1. intermediate of the gas-phase oxidative addition Mo(CH2CHCH2)Cp(CO) + Si2H6 → Mo(CH2CHCH2)(SiH3)2Cp(CO), singlet, with both the reactant and the product bonds: r2SCAN-D4//ωB97X-D3(BJ) (remark: not checked against measurements) H − H(separated reactants) at 298 K -134.8 kJ mol⁻¹
2. complex between the products Si(CH2)(CH3)2(OCH3) and Si(OH)(OSiH3)3 of the gas-phase reaction of Si(CH3)3(OCH3) with Si(O)(OSiH3)3, doublet; second reactant: a molecular model of a non-bridging oxygen, which is an Si-O radical; surface modeled: silica: r2SCAN-D4//ωB97X-D3(BJ) (remark: not checked against measurements) H − H(separated reactants) at 298 K -128.8 kJ mol⁻¹
3. the product complex of the gas-phase ligand exchange MoOCl4 + AlH(CH3)2 → MoH(O)Cl3 + Al(CH3)2Cl, singlet: ωB97M-V//ωB97X-D3(BJ) (remark: not checked against measurements) H − H(separated reactants) at 298 K -200.2 kJ mol⁻¹
4. product complex of the gas-phase ligand exchange Pt(acac)2 + SiH2Cl2 → Pt(acac)Cl + SiH2ClOC(CH3)(CHC(CH3)(O)), singlet; acac: acetylacetonate: r2SCAN-D4//ωB97X-D3(BJ) (remark: not checked against measurements) H − H(separated reactants) at 298 K -21.6 kJ mol⁻¹
5. reactant complex of the gas-phase abstraction Rh(acac)(cod) + OH → Rh(cyclo[CH2CH2CHCHCH2CHCHCH])(acac) + H2O, doublet; acac: acetylacetonate, cod: 1,5-cyclooctadiene: PW6B95-D3(BJ)//ωB97X-D3(BJ) (remark: not checked against measurements) H − H(separated reactants) at 298 K -129.5 kJ mol⁻¹
6. the reactant complex of the gas-phase silylation RhCl(CO)2 + Si2Cl6 → Rh(SiCl3)(CO)2 + SiCl4, singlet: r2SCAN-D4//ωB97X-D3(BJ) (remark: not checked against measurements) H − H(separated reactants) at 298 K -58.2 kJ mol⁻¹
7. reactant complex of the gas-phase oxidative addition Ru(Me-amd)2(CO) + NH3 → RuH(Me-amd)2(NH2)(CO), singlet; Me-amd: N,N'-dimethylacetamidinate: r2SCAN-D4//ωB97X-D3(BJ) (remark: not checked against measurements) H − H(separated reactants) at 298 K -98.2 kJ mol⁻¹
8. intermediate of the gas-phase ligand exchange Co(acac)2 + AlH3 → CoH(acac) + AlH2(acac), quartet, with both the old and the new bonds; acac: acetylacetonate: r2SCAN-D4//ωB97X-D3(BJ) (remark: not checked against measurements) H − H(separated reactants) at 298 K -139.5 kJ mol⁻¹
9. intermediate of the gas-phase protolysis Mo(CH2CHCH2)Cp(CO)2 + HCl → MoCpCl(CO)2 + CH3CHCH2, S = 0, reacting bonds present: only the original Mo-C and the newly formed H-C: PBE0-D3(BJ)//ωB97X-D3(BJ) (remark: not checked against measurements) H − H(separated reactants) at 298 K 86.7 kJ mol⁻¹
10. post-reactive complex for Rh(CH2CHCH2)3 + AlH3 → RhH(CH2CHCH2)2 + AlH2(CH2CHCH2) (ligand exchange, gas phase), S = 0: PBE0-D3(BJ)//ωB97X-D3(BJ) (remark: not checked against measurements) H − H(separated reactants) at 298 K -162.4 kJ mol⁻¹
11. post-reactive complex for TiF4 + Al(CH3)2Cl → TiClF3 + Al(CH3)2F (ligand exchange, gas phase), S = 0: PW6B95-D3(BJ)//ωB97X-D3(BJ) (remark: not checked against measurements) H − H(separated reactants) at 298 K -102.8 kJ mol⁻¹
12. post-reactive complex for InCl3 + Si2H6 → InHCl2 + SiH3SiH2Cl (ligand exchange, gas phase), S = 0: PW6B95-D3(BJ)//ωB97X-D3(BJ) (remark: not checked against measurements) H − H(separated reactants) at 298 K -37.9 kJ mol⁻¹
13. gas-phase encounter complex of CH3C(O)OH and Si(O)(OSiH3)3 leading to CH2C(O)OH and Si(OH)(OSiH3)3, doublet; second reactant: a molecular model of a non-bridging oxygen, which is an Si-O radical; surface modeled: silica: PW6B95-D3(BJ)//ωB97X-D3(BJ) (remark: not checked against measurements) H − H(separated reactants) at 298 K -58.5 kJ mol⁻¹
14. reactant-side complex along the gas-phase abstraction path from InF3 + SiCl3 to InF2 + SiCl3F, in the doublet electronic state: ωB97M-V//ωB97X-D3(BJ) (remark: not checked against measurements) H − H(separated reactants) at 298 K -41.4 kJ mol⁻¹
15. initial complex formed between MoO2I2 and SiF2 in the gas phase en route to the insertion product MoO2(SiF2I)I, S = 0: PBE0-D3(BJ)//ωB97X-D3(BJ) (remark: not checked against measurements) H − H(separated reactants) at 298 K -32.3 kJ mol⁻¹
16. an intermediate of the gas-phase oxidative addition PtCl2(CO) + SiH4 → PtH(SiH3)Cl2(CO), singlet, with both the old and the new bonds: r2SCAN-D4//ωB97X-D3(BJ) (remark: not checked against measurements) H − H(separated reactants) at 298 K -84.8 kJ mol⁻¹
17. reactant complex of the gas-phase reaction Ru(chd)(CO)2 + cyclo[NHSiH2NHSiH2] → RuH(cyclo[NSiH2NHSiH2])(chd)(CO)2, singlet; second reactant: a molecular model of a silazane ring of two Si; surface modeled: silicon nitride; chd: 1,3-cyclohexadiene: r2SCAN-D4//ωB97X-D3(BJ) (remark: not checked against measurements; a structure keeps a stray imaginary mode) H − H(separated reactants) at 298 K -122.2 kJ mol⁻¹
18. reactant complex of the gas-phase reaction HfCpCl3 + Si(OH)3(Si(OH)3) → Hf(Si(OH)3)CpCl2 + SiCl(OH)3, singlet; second reactant: a molecular model of an oxygen vacancy, which is an Si-Si bond; surface modeled: silica: PW6B95-D3(BJ)//ωB97X-D3(BJ) (remark: not checked against measurements) H − H(separated reactants) at 298 K -111.1 kJ mol⁻¹
19. post-reactive complex for WO2Cl2 + AlH3 → WH(O)2Cl + AlH2Cl (ligand exchange, gas phase), S = 0: PW6B95-D3(BJ)//ωB97X-D3(BJ) (remark: not checked against measurements) H − H(separated reactants) at 298 K -155.6 kJ mol⁻¹
20. prereaction complex for gas-phase formation of PtH(NH2)Cl2(CO) from PtCl2(CO) and NH3 by oxidative addition (OA), S = 0: ωB97M-V//ωB97X-D3(BJ) (remark: not checked against measurements) H − H(separated reactants) at 298 K -205.4 kJ mol⁻¹
21. the reactant complex of the gas-phase oxidative addition Ru(CO)4 + HI → RuHI(CO)4, singlet: r2SCAN-D4//ωB97X-D3(BJ) (remark: not checked against measurements) H − H(separated reactants) at 298 K -48.5 kJ mol⁻¹
22. the product complex of the gas-phase protolysis TaF5 + HI → TaF4I + HF, singlet: r2SCAN-D4//ωB97X-D3(BJ) (remark: not checked against measurements) H − H(separated reactants) at 298 K 15.3 kJ mol⁻¹
23. entrance-channel complex of the gas-phase ZrCl4 + N2H4 → Zr(NH2NH)Cl3 + HCl protolysis, S = 0: ωB97M-V//ωB97X-D3(BJ) (remark: not checked against measurements) H − H(separated reactants) at 298 K -110.9 kJ mol⁻¹
24. the reactant complex of the gas-phase ligand exchange WCl5 + SiH2I2 → WCl4I + SiH2ClI, doublet: ωB97M-V//ωB97X-D3(BJ) (remark: not checked against measurements; strong spin-orbit coupling is left out) H − H(separated reactants) at 298 K -16.0 kJ mol⁻¹